Simulation summary

- Pb4SnTe5 (lead tin telluride) [I4/mmm]: HSE06 computed minimum direct band gap 0.869 eV; vs experimental value: Pb0.8Sn0.2Te (alloy, Fm-3m): band gap = 0.21 eV (300 K, p-type, electrolyte contact, near-surface region, capacitance-voltage extrapolation)
- ordered Cs0.2K0.8H (110) [C2/m], 11.5 Å slab: WC electron affinity (EA) 0.37 eV
- InGa2B2Sb5 [Cm], Sb_B[0] (site 2 of 2), 30-atom supercell: PBEsol mean outward relaxation of the nearest neighbours around the defect 0.318 Å, max. displacement of host atoms 0.546 Å
- La-Zn compound La13Zn2 [P-1], La_i[0], La-rich limit, 30-atom supercell: r²SCAN E_form 0.78 eV